{"compound": "adatom of oxygen on the TaSi2(10-12) surface terminated by silicon atoms", "system": "O coverage 9.8 atoms/nm² (10 per cell), most weakly bound adatom at its most stable site, the rest staying adsorbed", "method": "rev-vdW-DF2", "remark": "metastable, as a structure with one of the layer's atoms under the surface lies lower", "h_O above the clean-surface top atomic plane [Å]": 0.14, "distance from the oxygen atom to its nearest silicon neighbor [Å]": 1.69, "distance from the oxygen atom to its nearest tantalum neighbor [Å]": 2.33, "shortest distance from this oxygen atom to another oxygen atom of the layer [Å]": 2.38, "Bader charge of the oxygen atom [e]": -1.55}
{"compound": "subsurface O interstitial at the Al-terminated NiAl(100) surface", "system": "1.5 O atoms/nm², lowest-energy site 2.15–4.3 Å below the surface", "method": "rev-vdW-DF2", "h_O above the clean-surface top atomic plane [Å]": -3.36, "distance from the oxygen atom to its nearest aluminum neighbor [Å]": 1.75, "distance from the oxygen atom to its nearest nickel neighbor [Å]": 1.98, "Bader charge of the oxygen atom [e]": -1.52}
{"compound": "transition state for diffusion of O into the Si-terminated C49-TiSi2(021) surface", "system": "axes a < c < b, the most weakly bound atom of an adsorbed layer of 9.8 O atoms/nm² (8 per cell), with the others left on the surface, between its most stable site on the surface and that up to 2.37 Å deep", "method": "rev-vdW-DF2", "remark": "the real surface would probably be partly covered by its own adatoms; the layer reconstructs the surface, and other reconstructions may be lower; the highest saddle may be that of a move along the surface", "h_O above the clean-surface top atomic plane [Å]": 0.32, "distance from the oxygen atom to its nearest silicon neighbor [Å]": 1.68, "distance from the oxygen atom to its nearest titanium neighbor [Å]": 2.06, "shortest distance from this oxygen atom to another oxygen atom of the layer [Å]": 2.35, "Bader charge of the oxygen atom [e]": -1.49}